Calculations on a vacancy on the oxygen sublattice in monoclinic HfO2 (charge -2, spin 1, on the O site with 4 Hf at a mean 2.20 Å, about C1 symmetry, nucleus: Hf with 6 O at 2.10 to 2.26 Å, with the most spin) with DFT-HSE06 (remark: hardly checked against measurements for such a metal; the ground state is unsure; the orbital term is left out, and may be large; the isotropic part lacks core polarization) yield a ¹⁷⁷Hf isotropic hyperfine parameter a_iso of 24.6 MHz and a ¹⁷⁷Hf dipolar HFC A_dip (A∥ = A_iso + 2A_dip) of -2.98 MHz.